Calculated properties

Task: estimate the TPSS result for wurtzite cadmium selenide [P6_3mc] (biaxially strained by -2% in the (10-10) plane).
Answer: calculated E_g^dir 0.760 eV
In the lab, unstrained CdSe (α, P63mc) shows a band gap of 1.74 eV (298 K).

Task: estimate the DFT-HSE06 result for HgPbZn3S3Te2 [Cm] (on the lattice of CdHgZn3S3Te2).
Answer: calculated E_g^dir 1.791 eV

Q: What does DFT-HSE06 give for Rb2H2S [C2/c]?
A: The calculated E_g^dir is 4.424 eV.

Q: What does TM give for tetragonal BaCu2O2 [I4_1/amd] (under 3 GPa)?
A: The calculated E_g^dir is 1.498 eV.

Q: What does mBJ give for tetragonal In2Te5 (diindium pentatelluride) [I4/m] (biaxially strained by -4.5% in the (001) plane, cell otherwise fixed)?
A: The calculated E_g^dir is 1.188 eV.

Task: estimate the DD-RSH-CAM result for 2H-copper aluminum oxide (biaxially strained by +2% in the (11-20) plane, cell otherwise fixed).
Answer: calculated E_g^dir 5.114 eV

Task: estimate the B3PW91 result for rhombohedral ordered In0.5Al0.5N [R3m] (biaxially strained by -1.5% in the (10-10) plane).
Answer: calculated E_g^dir 2.354 eV
When In0.5Al0.5N (alloy, wurtzite, P63mc) is measured, the optical gap is 2.56 eV (film, sputtered on sapphire, degenerate n-type 10^20-10^21 cm-3, Burstein-Moss shifted).

Task: estimate the DD-RSH-CAM result for Hf3SSe5 [P3m1] (at 2 GPa).
Answer: calculated E_g^dir 2.001 eV

Task: estimate the DFT-r2SCAN result for orthorhombic ordered MgZn0.5Cd0.5PtO4 [Imm2].
Answer: calculated E_g^dir 1.389 eV

Task: estimate the GW (G0W0@r2SCAN) result for rhombohedral ordered Mg0.5Zn0.5S [R-3m].
Answer: calculated E_g^dir 4.077 eV

Q: What does DFT-HSE06 give for monoclinic Li2Pb2Se3 [C2/m]?
A: The calculated E_g^dir is 1.726 eV.

Q: What does mBEEF give for r-BS [R-3m]?
A: The calculated E_g^dir is 3.555 eV.

Task: estimate the DFT-HSE06 result for monoclinic In2N4ScY [P2/m] (biaxially strained by +2.4% in the (001) plane).
Answer: calculated E_g^dir 2.750 eV

Task: estimate the HSE12s result for FrYTe2 [P63/mmc].
Answer: calculated E_g^dir 2.483 eV

Q: What does DD-r2SCANH give for In3GaAl2N6 [P3m1] (-2.4% biaxial strain in the (0001) plane)?
A: The calculated E_g^dir is 1.817 eV.

Q: What does DFT-HSE06 give for tetragonal Ag2Te4TiZn [I-4]?
A: The calculated E_g^dir is 1.697 eV and the reciprocal of the direction-averaged inverse hole effective mass is 0.488 m_e.

Task: estimate the r2SCAN+SOC result for orthorhombic ordered InP0.75Sb0.25 [Amm2] (remark: doubtful: the gap is so narrow that the bands may be crossed or inverted).
Answer: calculated E_g^dir 0.028 eV

Task: estimate the DFT-HSE06 result for tetragonal ordered In0.4Ga0.4Al0.2As [I-4m2].
Answer: calculated E_g^dir 1.100 eV

Task: estimate the DFT-HSE06 result for tetragonal CsPbBr3 (cesium lead bromide) [I4/mcm].
Answer: calculated E_g^dir 2.546 eV

Task: estimate the HISS result for hexagonal ordered In0.5Ga0.5S0.5Se0.5 [P6_3mc] ([1-100]–[0001] shear strain: +1.5%).
Answer: calculated E_g^dir 2.014 eV

Task: estimate the DFT-HSE06 result for wurtzite beryllium sulfide [P6_3mc] (under 4 GPa).
Answer: calculated E_g^dir 6.289 eV

Task: estimate the evGW0@PBEsol result for monoclinic BiNa2Te4Y [P2/m].
Answer: calculated E_g^dir 2.234 eV

Q: What does DFT-HSE06 give for rhombohedral AuInS2 [R-3m] (uniaxially strained by +2% along [0001])?
A: The calculated E_g^dir is 1.843 eV.

Task: estimate the MVS result for monoclinic Pb2SiS4 (lead thiosilicate) [P2_1/m].
Answer: calculated E_g^dir 2.557 eV